First-principles data

When zirconium nitride (ZrN) (space group Fm3̄m, cubic) (uniaxial tension along [100] superimposed on a constant hydrostatic pressure of 8 GPa, other stress components relaxed, stress and strain relative to the hydrostatic state) is calculated with r2SCAN (remark: past the first instability in r2SCAN), the separation of the zirconium–nitrogen neighbours most extended by the load at 10% applied tensile strain is 2.498 Å, the separation of the zirconium–nitrogen neighbours most extended by the load at 12.5% applied tensile strain is 2.555 Å, the separation of the zirconium–nitrogen neighbours most extended by the load at 13.4% applied tensile strain is 2.577 Å, the separation of the zirconium–nitrogen neighbours most extended by the load at 15% applied tensile strain is 2.612 Å and the separation of the zirconium–nitrogen neighbours most extended by the load at 17.5% applied tensile strain is 2.669 Å. When gaseous V(NCO)4 (name: tetrakis(isocyanato)vanadium) is calculated with B2GP-PLYP-D3(BJ)//ωB97X-D3(BJ) (remark: not checked against measurements), the IP_vert is 7.78 eV, the adiabatic ionization potential is 7.71 eV, the vertical electron affinity is 3.40 eV, the adiabatic electron affinity Eea is 4.01 eV and the anion vertical detachment energy is 4.58 eV. When Si₃H₈* dissociation into SiH₃SiH₂SiH₂* and H* on Si-terminated NbSi₂(101̄2) with 5.2 preadsorbed I atoms per nm² (slab cell with a surface area of 1.53 nm²) is calculated with RPBE//rev-vdW-DF2 (remark: the layer rearranges into a higher form than its reference, and a lower one may exist; the surface itself rearranges; no saddle, as the path falls straight to the products), the energy of the highest point on the proposed reaction path with respect to the isolated adsorbed products is 0.74 eV. We ran r2SCAN on scandium trialuminide (Al₃Sc) (space group Pm3̄m, cubic) (L1_2, 8 GPa constant pressure, shear in the [112̄] direction on the (111) plane, other stress components relaxed, stress and strain referenced to the state under pressure) and found that its enthalpy of deformation (1.4% strain in shear) is 1.0 meV/atom, its enthalpy of deformation (3.5% strain in shear) is 5.9 meV/atom, its enthalpy of deformation (7% strain in shear) is 22.3 meV/atom, its enthalpy of deformation (10.5% strain in shear) is 46.6 meV/atom, its enthalpy of deformation (14% strain in shear) is 75.4 meV/atom and its enthalpy of deformation (17.5% strain in shear) is 105.5 meV/atom. When the reaction of gaseous Ti(C₆H₆)₂ with 1/3 Si₃H₈(g) to give solid TiSi, 2 C₆H₆(g) and 4/3 H₂(g) is calculated with ωB97M(2) with measured sublimation enthalpies and rev-vdW-DF2's formation energy of the solid (remark: the same calculation in ωB97M-V missed its lab check), the reaction enthalpy at 298 K is -1.87 eV. When the recoil ejection of F from the surface of initially clean amorphous InGaZnO₄ in which O is replaced by 2 F, 0.9 per square nanometre (kick along the outward normal to the F atom, which has 1 F-In and 1 F-Ga bonds to the surface and is outermost, 1.16 nm² cell at 0 K) is calculated with r2SCAN+rVV10 on r2SCAN geometries (remark: not checked against measurements; a learned potential made the glass), the rigid dissociation energy for loss of neutral F (no atoms relaxed) is 5.84 eV. We ran r2SCAN + harmonic transition-state theory on a regular Si-O bond near the interface of SiO2 on Si(001) (0.5 Å into the Si from interface 1, total charge 0, reaction: Si-O + H2 → Si-H + H-O) (remark: one path at one site in one model; only H's modes are counted; no tunnelling; not checked against measurements) and found that its forward-rate isotope ratio, H over D, at T = 125 °C is 2.0, its forward-rate isotope ratio, H over D, at T = 400 °C is 2.0, its hydrogen/deuterium rate ratio of the back reaction at 125 °C is 4.1 and its hydrogen/deuterium rate ratio of the back reaction at 400 °C is 2.5. When migration of the Mg interstitial in ditantalum nitride (Ta₂N) (space group P3̄1m, trigonal) is calculated with RPBE on r2SCAN geometries (remark: not checked against measurements), the activation energy for migration within the (001) plane is 1.07 eV, the Em (3D) is 1.18 eV and the formation energy of the highest transition state for Mg migration, referenced to bulk Mg is 9.05 eV. When the reaction SiH3CH3* → SiH2CH3* + H* on Ni/Si-terminated NiSi(111) precovered with 2.6 Si per nm² (1.16 nm² cell) is calculated with harmonic transition-state theory on optB88-vdW//rev-vdW-DF2 (remark: the same calculation in rev-vdW-DF2 missed its lab check on clean surfaces' barriers), the lg(k_fwd/s⁻¹) at 200 °C is 7.4, the lg(k_fwd/s⁻¹) at 300 °C is 8.0, the lg(k_fwd/s⁻¹) at 400 °C is 8.4, the log10(k_rev/s⁻¹) at 300 °C, per site at unit coverages is 2.9 and the log₁₀ of the surface reaction probability per collision from the gas phase at 300 °C is -3.5. When a freestanding 1.17-nm-thick (112)-oriented thin film of Al₃Hf (space group I4/mmm, tetragonal) (D022-type, 5 atomic planes) is calculated with PBEsol + non-self-consistent spin-orbit coupling on rescaled r2SCAN geometries, the Fermi-level DOS per atom is 0.413 states/(eV atom). When a surface Ir atom (bonded to 9 Ir, and to C of the adsorbate; level with the adsorbate-free surface's top heavy atom) beside the adsorbed product of the step C5H5* → C5H4* + H* (earlier: Cp is adsorbed alone) on adsorbate-free Ir (111) facet (adsorption density 0.98 nm⁻²) is calculated with r2SCAN on r2SCAN+rVV10 geometries (remark: the product may have lower forms), the ground-state partial charge on Ir from Bader analysis is 0.09 e and the Bader charge on core-ionised Ir, counting the hole's positive charge is -0.08 e. When the Cu–O complex (Cu_Ga–O_As) in gallium arsenide (GaAs) (charge -1, atom: O with 3 Ga at 2.01 Å, part of the defect) is calculated with r2SCAN ΔSCF (remark: such values missed their lab check; one k-point can split like atoms by about 0.3 eV), the ΔEB(O 1s) relative to O_As (q = +1) is -0.42 eV, the initial-state term of ΔEB(O 1s) (reference: O on the As site, defect charge +1) is -0.48 eV and the final-state contribution to the O 1s core-level shift relative to O on the As site in charge state +1 is 0.06 eV. We ran r2SCAN on the W interstitial in monoclinic hafnia (spin magnetic moments of 0 and 1 μB in charge states 0 and -1, respectively) (remark: the spin is unsure; a lower electronic state was found; from an extrapolated curve; such values missed their lab check) and found that its ΔE_rel at q = -1, initial geometry q = 0 is 1.46 eV and its dimensionless Huang–Rhys coupling constant S for the defect relaxing in charge state -1 from its charge 0 geometry is 61. We ran HSE06-D3(BJ)//r2SCAN+rVV10 on the etch step (*N)3SiF + HF(g) + HF(g) → (*N)2SiF2 + *NH + HF(g) (HF breaking the Si-N back bond, with a second HF as the proton's relay) on amorphous Si3N4 with 4.3 NH2 and 4.3 NH per nm² (at the Si that starts bonded to F at 1.60, N at 1.73, N at 1.76 and N at 1.78 Å, whose 1.78 Å bond breaks, 1.16 nm² cell) (remark: r2SCAN+rVV10 missed its lab check on barriers; a higher saddle may lie on the way; a proton is already shared or passed in the adsorbed state; its edge-sharing tetrahedra may be unusually reactive; one patch of a glass that a learned potential made; one site of one small amorphous model; the surface is metastable, as it has a lower form) and found that its Ea (from the adsorbed state) is 0.95 eV. We ran r2SCAN on Zn on Hf's site in HfZrO4 (space group Pc) (net spin 1 μB at charge -1 and 0 μB at charge -2) (remark: one charge is never the lowest (negative U)) and found that its configuration coordinate displacement ΔQ for the -1/-2 transition is 2.30 amu^½ Å and its maximum ionic displacement between the -1 and -2 charge states is 0.15 Å. We ran r2SCAN-D4/SMD//B3LYP-D4 on the aqueous oxidation of the Si-H bond of Si(GeH3)3-H (a cluster model of SiGe) by peracetic acid with HF (3 further explicit waters, etchant at 1 mol/L, its parts already together, one-step oxidation) (remark: this method missed its lab check) and found that its free energy of the pre-reaction complex with respect to the isolated reactants at 25 °C is 20.6 kJ mol⁻¹, its relative Gibbs free energy of the TS (separated reactants = 0, 25 °C, forms Si-O and H-O, breaks Si-H and O-O, transfers 4 H) is 87.0 kJ mol⁻¹ and its G_rel of the product complex (25 °C, reference: infinitely separated reactants) is -377.4 kJ mol⁻¹. We ran harmonic transition-state theory on r2SCAN+rVV10//rev-vdW-DF2 on hydrogen atom transfer from adsorbed cyclo[CH₂CH₂CHCHCH] to the Si/Ti-terminated Ti₅Si₃(0001) surface to leave adsorbed cyclopentadiene (remark: the same calculation in rev-vdW-DF2 missed its lab check on barriers; run without spin, with rev-vdW-DF2's change with spin added; the program warned about an electronic state) and found that its lg(k_fwd/s⁻¹) at 200 °C is 6.3, its lg(k_fwd/s⁻¹) at 300 °C is 7.6, its lg(k_fwd/s⁻¹) at 400 °C is 8.6 and its log10(k_rev/s⁻¹) at 300 °C, per site at unit coverages is -2.0. When O on the S site in ordered GeSe₀.₇₅S₀.₂₅ (space group P1̄, triclinic) (chemically ordered alloy) is calculated with DD-RSH-CAM, the only stable charge state is 0.00 e. We ran RPBE at r2SCAN's lattice on the Al–F complex (Al_La–F_O) in A-lanthana (charge +1, at a 6-fold site of O, Cs symmetry, local vibrational mode: the 2nd highest of 4) (remark: its lab check passed, but had no case like this) and found that its harmonic wavenumber for a supercell of 70 lattice sites with single-k-point sampling is 655 1/cm. When Ge on the Te site in zinc telluride (ZnTe) (defects of charge -2, ignoring scattering from mobile carriers) is calculated with r2SCAN + T-matrix and Boltzmann transport (remark: this method missed its lab check on dopants that give free carriers; the defect's scattering is probably a little low; the change in the bonds probably reaches beyond the atoms calculated), the threshold defect concentration (10% decrease in lattice thermal conductivity κ_lat, 300 K) is 5.1e+19 per cm³ and the threshold defect concentration (50% decrease in lattice thermal conductivity κ_lat, 300 K) is 6.9e+20 per cm³. When bulk Ge (Fd-3m) containing Cd_Ge defects at a site fraction of 1.56% (6.8×10²⁰ cm⁻³) (periodic arrangement of neutral dopant atoms, undoped bulk r2SCAN cell dimensions, without spin-orbit coupling, E_CBM evaluated at L) is calculated with HSE06 on r2SCAN geometries (remark: this method missed its lab check; the band is ill-defined at some k-points; the Fermi level is uncertain), the upward shift of the absorption onset energy is 0.569 eV. We ran r2SCAN on a Ga atom (neighbours O at 1.86, 1.99, 2.02 and 2.03 Å; nearest metal Ga at 2.92 Å; 1.67 Å from the defect) with the most spin in its sphere at an O vacancy holding one H (charge 0; as H on metal; the missing O was bonded to 3 Ga; nearest metals Ga at 1.5 Å, Ga at 1.7 Å, Ga at 2.7 Å, Ga at 2.8 Å and Ga at 3.4 Å) in Ga₂O₃ with an amorphous structure (remark: a learned potential made the glass; this form is never the stable one in HSE06) and found that its site-projected s spin magnetisation (PAW sphere) is 0.126 electrons, its atomic p spin population (PAW sphere) is 0.105 electrons and its d component of the site-projected spin magnetisation (PAW sphere) is 0.009 electrons. When gaseous SiH2(OiPr) (name: dihydrido(isopropoxo)silicon) is calculated with binary-encounter-Bethe (BEB) theory on G0W0 levels//ωB97X-D3(BJ) (remark: not checked against measurements), the electron-impact TICS at 10 eV is 0.253 Å², the electron-impact TICS at 12 eV is 0.594 Å², the electron-impact TICS at 15 eV is 1.94 Å², the electron-impact TICS at 20 eV is 5.17 Å², the electron-impact TICS at 30 eV is 9.92 Å² and the electron-impact TICS at 50 eV is 13.7 Å². When an O atom (bonded to 2 Hf at 1.94 to 1.97 Å with an angle of 136°; 2.4 Å from the defect's centre; 7.0 Å into the amorphous HfO2 from the interface) at an O vacancy (charge 0; 5.3 Å into the amorphous HfO2 from the interface) in a stack of HfO₂/Si(001) is calculated with PBEsol ΔSCF on HSE06 geometries (remark: atoms' shifts narrowly missed their lab check; one small model of the interface), the O 1s chemical shift from the average binding energy in the bulk-like region of the amorphous HfO₂ in the absence of the defect is -0.77 eV, the initial-state contribution to the O 1s core-level shift relative to the mean line position inside defect-free amorphous HfO₂ is -0.55 eV and the final-state relaxation component of the oxygen 1s photoemission shift from the average line inside the amorphous HfO₂ before the defect is introduced is -0.22 eV. We ran HSE06 ΔSCF on r2SCAN geometries on an In atom (neighbours O at 2.14, 2.16, 2.18, 2.18, 2.21 and 2.37 Å; nearest metal Ga at 2.97 Å; 3.99 Å from the defect) at an O vacancy (charge +2; the missing O was bonded to 3 Ga; nearest metals Ga at 1.4 Å, Ga at 2.2 Å, Ga at 2.4 Å, Ga at 3.4 Å and Ga at 3.5 Å) in amorphous In-Ga oxide (In:Ga = 1:5) (remark: not checked against measurements; a learned potential made the glass; the structure isn't a minimum in HSE06; includes a lasting rearrangement of the glass; without the cell's charged background, about 0.2 eV higher per unit of positive charge) and found that its In 3d core-level binding energy shift relative to the In average in the defect-free film is 0.12 eV. We ran ωB97X-D3(BJ) on the bimolecular gas-phase exchange WH(O)Cl₃ + BH₃ → WH₂(O)Cl₂ + BH₂Cl and found that its internuclear separation of the reacting W–Cl bond in the first reactant is 2.27 Å, its Mayer bond order (MBO) of the reactive W–Cl bond in the first reactant is 1.13, its q_Hirshfeld(W) in the first reactant is 0.64 e, its d(B–H) of the reacting bond in the second reactant is 1.20 Å, its Mayer bond index for the B-H bond that reacts in the second reactant is 0.98 and its Hirshfeld partial charge on the B atom of the second reactant is 0.18 e. When a Si dangling bond (backed by two Si and one Ge) with B in place of the Si near the interface of HfO2/SiO2 on Si0.75Ge0.25(001) strained to Si (0.5 Å into the Si0.75Ge0.25 from interface 1, the upper (001) face of Si0.75Ge0.25 against SiO2) is calculated with HISS (remark: one site in one model; the same calculation in HSE06 missed its lab check), the Et − Ev (0/-1), Si₀.₇₅Ge₀.₂₅ is 0.95 eV. We ran PBEsol on the band of the antisymmetric deformation of CH3 bonded to Si (mixed with the umbrella of CH3 bonded to N; 6 modes per cell) at the reacting site after the step SiMe3(NMe2) → SiMe3* + NMe2* on bare Cu(110) (1.1 nm² cell) (remark: not checked against measurements; the product may have lower forms) and found that its IR intensity per cell with the field normal to the surface is 1.3 km/mol. When the reaction SiHCl₃* → SiCl₃* + H* on Si-terminated tetragonal MoSi₂(112) precovered with 8.1 CO per nm² (slab cell with a surface area of 1.24 nm²) is calculated with RPBE//rev-vdW-DF2 (remark: the layer has a lower arrangement that the search missed; the surface itself rearranges; counts from the reactant's rearranged layer; the top may be too high, as its layer is in a higher form than the reactant's; may include a further rebuilding of the surface; only an estimate, as no saddle converged), the coverage-induced shift of the transition-state energy from its clean-surface value, both relative to the gas phase is 0.05 eV. We ran HSE06//r2SCAN+rVV10 on the removal of one surface atom as GeH(g) on pristine p(2×2)-reconstructed Si₀.₅Ge₀.₅(100) slab with tilted dimers after H adsorption at 1.6 per nm² (1.23 nm² slab cell) (remark: not checked against measurements; an upper bound; one random arrangement of the alloy) and found that its E_rem, lowest value among the sites found, any ligands sourced from the surface is 5.73 eV. When the reaction Al-O + H2S → Al-SH + H-O of one molecule with one Al-O bond in amorphous-phase LaAlO₃ (averaged over 3 representative bonds) is calculated with rev-vdW-DF2 on r2SCAN+rVV10 geometries (remark: the same calculation in r2SCAN+rVV10 missed its lab check on reaction energies; a learned potential made the glass; the search is unsure in glasses with a metal; many such bonds gave no path; at some sites the attacked bond doesn't fully break; at some sites it includes a lasting rearrangement of the glass), the product-state energy with the free molecule plus empty glass as the zero of energy (negative = more stable) is 2.02 eV. When the etch step (*O)SiF3 + HF(g) + NH3(g) → *OH + NH3(g) + SiF4(g) (HF breaking the last Si-O back bond, with NH3 as the proton's relay) on (101) surface of α-cristobalite SiO₂ with a single-silanol density of 4.9 nm⁻² (A_cell = 1.63 nm²) is calculated with r2SCAN+rVV10 (remark: a proton is already shared or passed in the adsorbed state), the E_coads(with ZPE) − E_coads(without ZPE) for both molecules before reaction is 0.27 eV.